DFT results

Q: What does r²SCAN+U give for HfSnO4 [Cmmm]?
A: The lattice thermal conductivity along a at 300 K by the Boltzmann equation in r2SCAN+U is 27.13 W/(m K), the lattice thermal conductivity along b at 300 K by the Boltzmann equation in r2SCAN+U is 25.41 W/(m K), the lattice thermal conductivity along c at 300 K by the Boltzmann equation in r2SCAN+U is 46.77 W/(m K), the lattice thermal conductivity in its best direction at 300 K by the Boltzmann equation in r2SCAN+U is 46.77 W/(m K), the free path beyond which half of the heat is carried at 300 K by the Boltzmann equation in r2SCAN+U is 75.7 nm and the mean lattice thermal conductivity with one isotope of each element at 300 K by the Boltzmann equation in r2SCAN+U is 33.73 W/(m K).